Interstitial Fe in wurtzite GaN (P63mc) (charge +2, 4 unpaired electrons) was studied in DFT-HSE06 (remark: the force constants are rough), where its Fe–N stretching force constant for the 3 nearest N neighbors equals 6.9 eV/Å², its Fe–Ga stretching force constant for the 3 nearest Ga neighbors equals 6.7 eV/Å² and its bond-stretching force constant k between Fe and its 4th through 6th closest Ga atoms equals 7.3 eV/Å².